NbSe (#11) by r2SCAN+rVV10 → mass per unit volume 6.82 g/cc, formation energy ΔE_cp relative to the most competing phases 28 meV per atom, E_coh per atom 5.62 eV per atom, density of states at the Fermi level 0.38 per eV per atom